Computed values

LaHO₂ (space group P2₁/m), using the TbHO₂ cell parameters / DFT-HSE06 / calculated lowest direct bandgap: 5.818 eV
As₂O₅ (space group P6₃/mmc) / HSE06+D3 / calculated lowest direct bandgap: 3.213 eV / directionally averaged hole effective mass (harmonic mean): 1.787 m_e
CCl₂F₃I (space group Cmce) / rev-vdW-DF2 / calculated lowest direct bandgap: 2.020 eV
MgSnSe₂ (space group C2/m) / DFT (LDA) / calculated lowest direct bandgap: 0.872 eV
Li2Si3O7 (space group Pbcm), -1.6% uniaxial strain along [100] / DFT-HSE06 / calculated lowest direct bandgap: 7.272 eV / strain energy Es: 0.864 meV/atom / uniaxial normal stress (compression negative): -1.440 GPa
Cu₂MgSiSSe₃ (space group Cm), using the Cu₂MnSiSSe₃ cell parameters / DFT-PBEsol / calculated lowest direct bandgap: 1.082 eV
In4AlP4As (space group I-4m2) / TPSS / calculated lowest direct bandgap: 0.863 eV
Li₂MgCl₄ (space group Cmmm) / LAK / calculated lowest direct bandgap: 6.944 eV